Computed values

Formula  Method  Remark  Hole barrier from the lower sheet into the upper [eV]
BiTeCl/phosphorene bilayer  r2SCAN+rVV10 with HSE06 band edges  unreliable, as it has next to no gap; this method failed a lab check: barrier for holes  1.762